Computed values

## single Bi atom adsorbed at an A-type, square-microfaceted step of Ru(0001)
GGA-PBEsol results
remark: the same calculation in r2SCAN+rVV10 missed its lab check on barriers
migration barrier on the upper terrace, by hopping: 0.140 eV
E<sub>d</sub> for hopping along the lower side of the step edge: 0.475 eV
activation energy for hopping down over the step edge, starting at the upper edge: 0.443 eV
Ehrlich–Schwoebel barrier for hopping (step-descent saddle energy minus terrace saddle energy): 0.401 eV

## Si<sub>0.5</sub>Ge<sub>0.5</sub>(100)-2×1 with one H saturating the dangling bond of each dimer atom, etch step (*Ge)2(*SiH)Ge• + COF2(g) → (*Ge)2(*SiH)GeF + COF(g) (the dangling bond taking F from COF2), 1.22 nm² cell
rev-vdW-DF2//r2SCAN+rVV10 results
remark: not checked against measurements; one random arrangement of the alloy
pre-reaction adsorption energy (negative = favorable): -0.20 eV
ΔE (separated reactants → separated products): 0.48 eV
energy of reaction from infinitely separated reactants to surface-bound products prior to desorption: 0.23 eV
desorption energy E<sub>des</sub> of the volatile product: 0.25 eV

## bare GaAs(110), C atom (bonded to 3 H and Al; C-Al 1.97 Å) of intact adsorbed AlMe2Cl, coverage 0.74 per nm²
r2SCAN ΔSCF on r2SCAN+rVV10 geometries results
remark: not checked against measurements
C 1s core-level shift (CLS) referenced to C coordinated by 3 H and Al in the free AlMe2Cl molecule: -1.74 eV
initial-state contribution to the C 1s core-level shift relative to C bonded to 3 H and Al in gaseous AlMe2Cl: 0.26 eV
screening contribution to the C 1s CLS relative to gas-phase DMACl (C bonded to 3 H and Al): -2.00 eV

## ordered Hf<sub>0.5</sub>Zr<sub>0.5</sub>O<sub>2</sub> (space group Pc), lanthanum–nitrogen complex (La<sub>Hf</sub>–N<sub>O</sub>), polar orthorhombic phase, Hf and Zr in alternate (001) planes, charge 0, on the O site with 2 Hf at 2.12 to 2.24 Å and 2 Zr at 2.15 to 2.26 Å, atom: O with 2 Zr at 2.12 to 2.25 Å, 1 Hf at 2.16 Å and 1 La at 2.44 Å, 2.4 Å from the defect
HSE06 ΔSCF on r2SCAN geometries results
remark: such values missed their lab check
O 1s XPS chemical shift vs. the equivalent site in the defect-free crystal: -0.39 eV
O 1s binding energy minus its site-averaged value in the defect-free lattice: -0.14 eV

## low-k OSG Si-O scission by HF<sub>2</sub>⁻(aq) with NH<sub>4</sub>⁺(aq) (cluster model Si(CH<sub>3</sub>)<sub>2</sub>(OH)-OSiH<sub>3</sub>), 3 further explicit waters, etchant at 1 mol/L, its parts already together, associative path
ωB97M-V/SMD//B3LYP-D4 results
remark: this method missed its lab check
ΔG‡ at 25 °C (maximum rise in G from the reactants or any prior minimum): 73.0 kJ mol⁻¹
log10 of the per-bond transition state theory rate in s⁻¹ at 25 °C with 1 M preformed etchant complex: 0.0

## hydroxylated monoclinic ZrO<sub>2</sub>(-111) surface (4.5 bridging OH/nm²), N atom (bonded to H, C and N; donating an H bond to O) of intact adsorbed 1,2,4-triazole, coverage 0.75 per nm²
PBEsol ΔSCF on r2SCAN+rVV10 geometries results
remark: its lab check passed, but had no case like this
E<sub>B</sub>(N 1s) (adsorbate-free surface E<sub>vac</sub> = 0, calibrated to one experimental line): 406.21 eV

## acetic acid adsorbed on bare zinc-blende ZnS(110), coverage 0.82 per nm², intact
ωB97M-V//r2SCAN+rVV10 results
remark: the same calculation in r2SCAN+rVV10 missed its lab check
binding energy to the surface (negative if bound): -1.08 eV

## amorphous indium-gallium oxide (2:1 In:Ga), In atom (bonded to 4 O; to 5 O without the defect; 3.03 Å from the defect) at interstitial H (charge -1; as a hydroxyl; nearest metals In at 2.8 Å, In at 2.8 Å, In at 3.0 Å, In at 3.0 Å and In at 3.2 Å)
r²SCAN results
remark: not checked against measurements; a learned potential made the glass; metals trap two of the electrons, and in HSE06 such forms are almost never as stable as charge +1; includes a lasting rearrangement of the glass; without the cell's charged background, about 0.2 eV higher per unit of positive charge; with the core hole its sign may differ
initial-state In 1s core-level binding energy shift relative to the In average in the defect-free film: 0.17 eV
In 1s binding energy shift in the initial-state approximation, relative to the same atom without the defect: 0.19 eV

## amorphous Ga-Zn oxide (Ga:Zn = 1:2), O atom (neighbours Zn at 1.90 Å (which has 4 O), Zn at 1.96 Å (4 O), Zn at 1.96 Å (4 O); 5.65 Å from the defect) at an O vacancy holding one H (charge 0; as H on metal; the missing O was bonded to 2 Ga and 1 Zn; nearest metals Zn at 1.6 Å, Ga at 2.0 Å, Ga at 2.6 Å, Ga at 3.2 Å and Zn at 3.2 Å)
HSE06 on r2SCAN geometries results
remark: not checked against measurements; a learned potential made the glass; it may ionize in a larger cell; this form is never the stable one in HSE06
¹⁷O a<sub>iso</sub>: -47.0 MHz
¹⁷O HFC tensor principal value of least magnitude: -37.3 MHz
intermediate-magnitude ¹⁷O A-tensor principal component: -37.4 MHz
largest-magnitude principal component of the oxygen-17 hyperfine interaction: -66.4 MHz

## amorphous gallium-zinc oxide (1:5 Ga:Zn), O atom (bonded to 4 Zn; 3.05 Å from the defect) at an O vacancy holding one H (charge +1; as H on metal; the missing O was bonded to 1 Ga and 3 Zn; nearest metals Zn at 1.9 Å, Ga at 2.0 Å, Zn at 2.0 Å, Zn at 2.4 Å and Zn at 3.1 Å)
LAK on r2SCAN geometries results
remark: such values missed their lab check; a learned potential made the glass
C_Q(¹⁷O): -1.74 MHz

## elemental silicon-I, aluminum–gold complex (Al<sub>Si</sub>–Au<sub>Si</sub>), charge 0, spin 1, about C3v symmetry, nucleus: Si with 4 Si at 2.35 to 2.36 Å, 7.73 Å from the atom with the most spin, mean of 6 alike
r2SCAN on HSE06 geometries results
remark: the ground state is unsure; the isotropic part lacks core polarization
isotropic part of the ²⁹Si hyperfine tensor: -3.55 MHz
anisotropic ²⁹Si hyperfine constant b (A∥ = a + 2b): -1.00 MHz

## Rh_5 on θ-TaN(0001) terminated by 1 ML NH at the next N sites, lowest form found, unreacted with the surface
GGA-PBEsol results
remark: the same calculation in r2SCAN+rVV10 missed its lab check; the intact adatom is only metastable; rests on an intact structure that is metastable against reacting with the surface; an idealized termination
average adatom–adatom binding energy per atom of the cluster, isolated-adatom reference (positive = attractive): 1.36 eV

## adsorbate-free Pt(111), I atom (bonded to 3 Pt of the surface; one of 2 alike) of reacted SiH2I2 (split into SiH (on Pt), H (on Pt) and 2 × I (on Pt)), coverage 0.94 per nm²
r2SCAN ΔSCF on r2SCAN+rVV10 geometries results
remark: not checked against measurements; other products may be lower
I 3d5/2 BE shift (after adding the work function of the surface without adsorbates, reference: I attached to Si in SiH<sub>2</sub>I<sub>2</sub> vapor): -1.29 eV
I 3d5/2 BE shift, initial-state part (adsorbate-free surface WF added, reference: I bonded to Si in gas-phase SiH<sub>2</sub>I<sub>2</sub>): 2.06 eV
I 3d5/2 BE shift due to final-state effects, referenced to I bound to Si in SiH<sub>2</sub>I<sub>2</sub> vapor (WF of the adsorbate-free surface added to the BE): -3.35 eV

## amorphous multicomponent oxide with In, Ga and Zn cations in a mole ratio of 4:2:3, In atom (bonded to 5 O; 2.91 Å from the defect) at interstitial H (charge +1; as a hydroxyl; nearest metals In at 2.6 Å, In at 2.7 Å, In at 2.8 Å, In at 2.9 Å and Ga at 3.1 Å)
HSE06 on r2SCAN geometries results
remark: such values missed their lab check, which had only other elements; a learned potential made the glass
¹¹⁵In quadrupolar coupling constant C_Q: -136 MHz

## (0001) surface of β-Si<sub>3</sub>N<sub>4</sub> with NH<sub>2</sub> and NH coverages of 6.0 and 6.0 nm⁻², Cl atom (in a molecule with no bond to the surface; bonded to Cl) of intact adsorbed Cl2, coverage 0.67 per nm²
HSE06 ΔSCF on r2SCAN+rVV10 geometries results
remark: not checked against measurements; less sure, as electrons probably drifted into a level that the hole pulls down; a charge-transfer final state, so the main line may lie higher
Cl 2p3/2 core-electron binding energy shift (ΔCEBE) relative to Cl bound to Cl in an isolated Cl<sub>2</sub> molecule: -5.50 eV

## an extra Ni atom in amorphous Ni50Ta50, relaxed from the largest voids, mean over sites
RPBE on r2SCAN geometries results
remark: not checked against measurements; a learned potential made the glass
insertion energy relative to bulk Ni: -0.09 eV

## V_O+NH near the interface of amorphous SiO<sub>2</sub> on amorphous InGaZnO<sub>4</sub>, 3.3 Å into the amorphous InGaZnO4 from interface 1
HSE results
remark: one site in one model; the passivant doesn't stay bonded at the defect; its depth differs with its charge
total spin magnetization in charge state +5: 1 μB
largest atomic Hirshfeld spin population, on N, charge state +5: 0.50 μB

## 4H-SiC (space group P63mc), B on Si's site next to Mg on Si's site, 4H polytype, charge +1, spin 1, on the quasi-cubic site of Si and the quasi-cubic site of Si, about C1 symmetry, nucleus: C with 3 Si at 1.86 to 1.87 Å and 1 Mg at 2.19 Å, 3.37 Å from the atom with the most spin
HSE results
isotropic ¹³C hyperfine coupling constant: 23.4 MHz
b(¹³C) (where A∥ = a + 2b): 20.3 MHz
Voronoi spin population of the atom: 0.436 electrons
spin-up minus spin-down s occupation in the atom's PAW sphere: 0.014 electrons
p-orbital spin population in the atom's PAW sphere: 0.234 electrons

## amorphous In-Ga oxide (In:Ga = 1:5), Ga atom (neighbours O at 1.83, 1.86, 1.91 and 1.93 Å; nearest metal Ga at 2.72 Å; 2.26 Å from the defect) at an O vacancy (charge +2; the missing O was bonded to 3 Ga; nearest metals Ga at 1.8 Å, Ga at 2.3 Å, Ga at 2.4 Å, Ga at 2.5 Å and In at 3.5 Å)
r²SCAN results
remark: such values missed their lab check; a learned potential made the glass
⁷¹Ga QCC (C_Q): 32.7 MHz
η (EFG): 0.39

## bare monoclinic HfO2(-111), I atom (bonded to Hf, and to Hf of the surface; I-Hf 2.93 Å, I-surface Hf 3.18 Å) of intact adsorbed HfI4, coverage 0.76 per nm²
r2SCAN ΔSCF on r2SCAN+rVV10 geometries results
remark: its lab check passed, but had no case like this
E<sub>B</sub>(I 3d5/2) (adsorbate-free surface E<sub>vac</sub> = 0, calibrated to one experimental line): 624.19 eV

## indium gallium zinc oxide (space group P2/m), tungsten–zinc complex (W<sub>In</sub>–Zn<sub>Ga</sub>), Ga and Zn ordered in rows, charge 0, spin 1, on the In site with 6 O at a mean 2.19 Å, about Cs symmetry, nucleus: Ga with 5 O at 1.86 to 2.16 Å, 3.6 Å from the atom with the most spin
HSE results
remark: sensitive to the k-mesh; rough, as it's sensitive to the k-mesh; the isotropic part lacks core polarization
Fermi contact term for ⁶⁹Ga: 12.2 MHz
⁶⁹Ga anisotropic hyperfine parameter b (A∥ = a + 2b): 0.64 MHz

## wurtzite beryllium monoxide (space group P6<sub>3</sub>mc), interstitial gold diffusion, path: the lowest for long-range travel within one plane, charge +1
r²SCAN results
remark: a rival form or path lies close; not checked against measurements
activation volume for migration (positive when the barrier increases with pressure): 2.0 Å3
rate of change of the diffusion barrier with equibiaxial tensile strain in the (001) plane: 82 meV/%
(∂E<sub>m</sub>/∂ε)_min over orientations, uniaxial stress along [100], tension positive: -10 meV/%
largest (most positive) strain coefficient of the migration energy among orientations, under uniaxial tension along [100]: 85 meV/%

## zinc-blende cadmium monosulfide, palladium on the cadmium site (Pd<sub>Cd</sub>)
DD-RSH-CAM results
PL band width W(300 K) for hole capture by the -1 state: 0.33 eV

## cubic indium monophosphide (space group F-43m), indium-on-phosphorus antisite (In<sub>P</sub>), net spin 2 μB at charge +2 and 3 μB at charge +1
HISS results
remark: the spin is unsure; such values missed their lab check
Franck–Condon relaxation energy in charge state +2 after a vertical transition from charge state +1: 0.33 eV
S<sub>HR</sub> in charge state +2, from the geometry of charge state +1: 32
ħω_eff, charge state q = +2, along the +2/+1 configuration coordinate: 9 meV
Franck–Condon relaxation energy in charge state +1 after a vertical transition from charge state +2: 0.59 eV
S<sub>HR</sub> in charge state +1, from the geometry of charge state +2: 35
ħω_eff, charge state q = +1, along the +2/+1 configuration coordinate: 16 meV